First-principles data

DFT-LDA gives NbAl (space group P4/nmm) a DOS within ~0.2 eV of E_F of 0.772 states/eV per atom and an average band velocity magnitude at E_F of 3.743 10⁵ m/s.
r2SCAN+rVV10+SOC gives Ba₂MgInZn₂Ga₄ (space group #21) (-1.5% biaxial strain in the (001) plane, other dimensions held) (remark: doubtful) a DOS within ~0.2 eV of E_F of 0.394 states/eV per atom.